According to r²SCAN, an O atom (bonded to 3 In and 1 Ga; 2.95 Å from the defect) at an O vacancy holding one H (charge -1; as H on metal; the missing O was bonded to 2 In and 1 Ga; nearest metals Ga at 1.7 Å, In at 1.8 Å, In at 2.2 Å, Ga at 3.1 Å and Ga at 3.4 Å) in a-In–Ga–Zn–O with cation ratio In:Ga:Zn = 3:2:1 (remark: not checked against measurements; a learned potential made the glass; it may ionize in a larger cell; metals trap two of the electrons, and in HSE06 such forms are almost never as stable as charge +1; without the cell's charged background, about 0.2 eV higher per unit of positive charge; with the core hole its sign may differ) has an initial-state O 1s core-level binding energy shift relative to the O average in the defect-free film of 0.27 eV and an initial-state contribution to the O 1s binding energy shift, referenced to the same atom with no defect present of 0.24 eV. According to r²SCAN, an extra Ta atom in amorphous Zr41Si11N48 (relaxed from the largest voids, mean over sites) (remark: a learned potential made the glass) has a QTAIM charge of Ta at the saddle point of the hop with the smallest migration barrier of 1.50 e, a Bader volume of Ta at the saddle point of the lowest-barrier hop of 15.8 Å³, a Ta magnetic moment at the saddle point of the easiest hop of 0.1 μB and a first-neighbor distance of Ta at the saddle of the hop with the lowest activation energy of 2.04 Å. At the r²SCAN+rVV10 level, the band of the rock of CH3 bonded to three Ru (the higher in wavenumber of 2 such; one mode per cell) at the reacting site after the step InMe3 → InMe2* + Me* on bare Ru(0001) (1.0 nm² cell) (remark: such values missed their lab check in r2SCAN+rVV10; the product may have lower forms) shows an ω_harm of 468 cm^-1 and a harmonic frequency with H replaced by D of 354 cm^-1. At the r²SCAN on HSE06 geometries level, Sc on Hf's site next to Y on Hf's site in HfZrO4 [Pc] (polar orthorhombic phase, Hf and Zr in alternate (001) planes, charge -1, spin 1/2, about C1 symmetry, nucleus: Zr with 7 O at 2.04 to 2.24 Å, 2.14 Å from the atom with the most spin) (remark: this charge is never the stable one; the isotropic part lacks core polarization; in a test radical the isotropic part was over 25% off the all-electron value) shows a ⁹¹Zr anisotropic hyperfine coupling constant b (A∥ = a + 2b) of 0.36 MHz. According to rev-vdW-DF2, the sublimation Sr2(C9H19N4)4(s) → Sr2(C9H19N4)4(g) (C9H19N4 has SMILES CC(=CC(C)=NN(C)C)[N-]N(C)C) (molecular solid crystallizing in P21/c, primitive cell containing 2 formula units) (remark: this method missed its lab check on differences between like compounds; this functional's sublimation energies depend on the pseudopotentials) has an electronic energy change on sublimation (no vibrational terms) of 237.5 kJ mol⁻¹, a heat of sublimation at 298 K (approximated as static energy − 2RT) of 232.5 kJ mol⁻¹, a negative of the intermolecular lattice energy of 255.8 kJ mol⁻¹ and a conformational energy change from the in-crystal to the relaxed gas-phase geometry of -18.3 kJ mol⁻¹. At the HSE06 on r²SCAN geometries level, an O atom (bonded to 3 Ga; 3.45 Å from the defect) at an O vacancy holding one H (charge -1; as H on metal; the missing O was bonded to 2 Ga and 1 Zn; nearest metals Ga at 1.6 Å, Zn at 1.8 Å, Ga at 3.1 Å, Zn at 3.4 Å and Ga at 3.5 Å) in amorphous ternary oxide containing gallium and zinc in a mole ratio of 2 to 1 (remark: such values missed their lab check; a learned potential made the glass; metals trap two of the electrons) shows a ¹⁷O QCC (C_Q) of 6.07 MHz. At the r²SCAN level, an O atom (bonded to 3 Ga; 2.77 Å from the defect) at an O vacancy holding two H (charge +2; as one H on metal and a hydroxyl; the missing O was bonded to 2 Ga and 1 Zn; nearest metals Ga at 1.9 Å, Ga at 1.9 Å, Ga at 3.5 Å, Zn at 3.8 Å and Ga at 3.8 Å) in amorphous ternary oxide containing gallium and zinc in a mole ratio of 1 to 1 (remark: not checked against measurements; a learned potential made the glass; includes a lasting rearrangement of the glass; without the cell's charged background, about 0.2 eV higher per unit of positive charge; with the core hole its sign may differ) shows an initial-state O 1s core-level binding energy shift relative to the O average in the defect-free film of 0.22 eV and an initial-state contribution to the O 1s binding energy shift, referenced to the same atom with no defect present of 0.17 eV. At the rev-vdW-DF2 level, (CH3)3CNH2 adsorbed on NH-precovered Mo(110) with 10.7 NH per nm² (A = 1.12 nm²) (remark: this method missed its lab check on clean surfaces) shows a binding energy to the surface (negative if bound) of -0.62 eV and an adsorption energy penalty vs. the clean surface (positive = weaker binding) of 0.72 eV. According to PBEsol ΔSCF on r²SCAN+rVV10 geometries, a surface Rh atom (bonded to 9 Rh, and to Cu of the adsorbate; level with the adsorbate-free surface's top heavy atom; one of 3 alike) beside the adsorbed product of the step Cu(acac)2 → Cu(acac)* + acac* on adsorbate-free Rh(111) (at a coverage of 1.01/nm²) (remark: its lab check passed, but had no case like this; the product may have lower forms) has a Rh 3d5/2 core-level binding energy (CLBE, Fermi-level reference, aligned to one measured peak) of 306.89 eV and a Rh 3d5/2 binding energy shift relative to the substrate peak of -0.33 eV. According to HSE06 on r²SCAN+rVV10 geometries, ZrO2 (polar orthorhombic, No. 29) doped with Ca and Nb on 6.25% and 12.5% of the cation sites respectively (σ = 0, Zr26Nb4Ca2O64 SQS (one configuration), homogeneous P reversal through P4_2/nmc) has a calculated band gap (at the transition state) of 4.63 eV. At the r²SCAN level, copper substituting for aluminum in aluminum arsenide (AlAs) (minimum-energy configuration at every charge state) (remark: the spin is unsure; not checked against measurements) shows a charge-state transition level (0/-) referenced to the VBM of 0.42 eV, a d(ET − EV)/dp, 0/-1 level of 3 meV/GPa and a pressure coefficient of EC − ε(0/-1) of -22 meV/GPa. At the r²SCAN ΔSCF on HSE06 geometries level, a Hf atom (bonded to 5 O at 1.94 to 2.16 Å; 2.3 Å from the defect's centre; 1.0 Å into the orthorhombic Hf0.5Zr0.5O2 from the interface) at an O vacancy (charge +2; 0.6 Å into the amorphous SiO2 from the interface) in a stack of orthorhombic Hf0.5Zr0.5O2(100) slab supported on non-crystalline SiO2 (remark: atoms' shifts narrowly missed their lab check; one small model of the interface; the alloy is an ordered stand-in; includes a wider rearrangement of the stack; atoms move off their sites; the frozen core made Hf's shifts 21% too large in test molecules) shows a Hf 4f chemical shift relative to the same atom in the absence of the defect of 0.08 eV. At the PBEsol on r²SCAN geometries level, an added Ta atom in a-W50Si20N30 (initially placed in the largest voids and relaxed, averaged over sites) (remark: the same calculation in r2SCAN missed its lab check; a learned potential made the glass; other atoms move most in some hops; a lower path may be missing; some hops don't start from their lowest state; single hops understate the barrier to diffusion) shows a smallest single-jump activation barrier of 2.57 eV. According to optB88-vdW//rev-vdW-DF2, the transfer of one hydrogen atom from AlH(CH3)2* to the surface, leaving Al(CH3)2*, on Br-modified Al3Sc(111) (Al/Sc-terminated, 8.6 preadsorbed Br/nm²) (A = 1.16 nm²) (remark: the same calculation in rev-vdW-DF2 missed its lab check on clean surfaces' barriers; the saddle has no imaginary mode on a rigid slab; it binds differently on the clean surface) has a ΔΔE_TS (covered − clean, each vs. gas phase) of 0.71 eV. At the HSE06 ΔSCF on r²SCAN geometries level, an O atom (neighbours Zn at 1.93 Å (which has 5 O), Zn at 1.95 Å (4 O), Ga at 2.05 Å (5 O), In at 2.47 Å (4 O); 3.47 Å from the defect) at an O vacancy (charge 0; the missing O was bonded to 1 In, 1 Ga and 1 Zn; nearest metals Ga at 1.5 Å, In at 1.8 Å, Zn at 2.5 Å, Ga at 3.3 Å and Ga at 3.5 Å) in a-In–Ga–Zn–O with cation ratio In:Ga:Zn = 1:4:1 (remark: not checked against measurements; a learned potential made the glass) shows an EB(O 1s) − ⟨EB(O 1s, defect-free film)⟩ of -0.81 eV. At the r²SCAN+rVV10 level, a neutral Ca atom on Al's site in clean AlN(10-10) (1.23 nm² cell) (remark: this method missed its lab check; includes a rearrangement of the surface) shows a surface segregation energy from the 6th atomic layer, negative if favorable of -3.61 eV, a ΔE_seg(L6→L2), negative for favourable segregation of -0.59 eV, a segregation energy from the 6th to the 3rd atomic layer, negative if favorable of -0.65 eV and an energy of the atom in the fourth layer relative to the sixth layer of -0.44 eV. At the HSE06-D3(BJ)//r²SCAN+rVV10 with a ωB97M-V cluster correction level, the etch step (*N)2(*NH)SiCl + HCl(g) + H2O(g) → (*N)(*NH)SiCl2 + *NH + H2O(g) (HCl breaking the Si-N back bond (to *N), with H2O as the proton's relay) on (0001) surface of β-Si3N4 terminated by NH2 (6.0 nm⁻²) and NH (6.0 nm⁻²) (in-plane cell area of 1.50 nm²) (remark: r2SCAN+rVV10 missed its lab check on barriers; a better way to the gas may need less; a higher saddle may lie on the way; a proton is already shared or passed in the adsorbed state) shows a ΔE_overall (maximum of later-state minus earlier-state energy, incl. desorption) of 3.68 eV. At the HSE06 ΔSCF on r²SCAN+rVV10 geometries level, a C atom (in C2H6N; bonded to 3 H and N; one of 2 alike) of reacted Ta(NMe2)5 (split into C8H24N4Ta (on Al and O) and C2H6N (on Al)) on clean α-Al2O3(0001) slab (at a coverage of 0.73/nm²) (remark: not checked against measurements; other products may be lower) shows a C 1s binding energy shift with respect to C bonded to 3 H and N in gaseous pentakis(dimethylamido)tantalum of -0.71 eV. According to r²SCAN+rVV10, zinc blende AlN co-doped with 8.33% Li and 16.7% Hf on the cation sites (fully relaxed, single Al36Hf8Li4N48 SQS) has a CN_eff(N) of 3.8 and a mean bond length at N sites of 1.925 Å. According to PBEsol on rescaled r²SCAN geometries, an excess boron atom in a-Ti35Si22N43 (in one cell, at the most stable site, with nearby atoms Si 1.96, Si 1.99, Si 2.01, Si 2.28, Ti 2.45, Ti 2.73, Ti 2.78 Å away, without zero-point energy) (remark: not checked against measurements; a learned potential made the glass) has a minimum solution energy over sites, per atom, relative to α-rhombohedral B of -0.19 eV. According to HSE06 ΔSCF on r²SCAN+rVV10 geometries, a Cl atom (bonded to Si, and to Ti of the surface; one of 2 alike) of intact adsorbed SiHCl3 on hydroxylated anatase TiO2(001), with 4.7 terminal OH per nm² (coverage 0.78 per nm²) (remark: not checked against measurements; the real surface's full reconstruction is left out) has a Cl 2p3/2 XPS chemical shift referenced to the Cl atom bonded to Si in the free SiHCl3 molecule of -1.92 eV. According to r²SCAN-D4//ωB97X-D3(BJ), the gas-phase dissociative ionization e⁻ + Cr(CO)4(PMe3) → Cr(CO)4⁺ + PMe3 + 2 e⁻ (remark: not checked against measurements; a ground state's spin is unsure) has a thermodynamic energy threshold E_thr at 0 K of 9.73 eV. According to HSE06 on r²SCAN geometries, an H atom (neighbours Ga at 1.62 Å (which has 3 O), Ga at 2.13 Å (4 O); nearest O at 2.66 and 2.74 Å) at an O vacancy holding two H (charge 0; as two H on metals; the missing O was bonded to 3 Ga; nearest metals Ga at 1.8 Å, Ga at 2.1 Å, Ga at 2.2 Å, Ga at 3.1 Å and Zn at 3.4 Å) in amorphous Ga-Zn oxide (Ga:Zn = 5:1) (remark: such values missed their lab check, which had only other elements; a learned potential made the glass) has a ²H quadrupole coupling C_Q (eQV_zz/h) of 0.072 MHz and a quadrupole asymmetry parameter η of 0.17. At the RPBE//r²SCAN+rVV10 level, Si(100)-(2×1), with one Br on each dimer atom, after replacing 0.8 Br per nm² by F (1.18 nm² cell) (remark: r2SCAN+rVV10 missed its lab check on level shifts) shows a vacuum potential energy step change from the unmodified surface, relative to the deep-slab potential of 0.08 eV.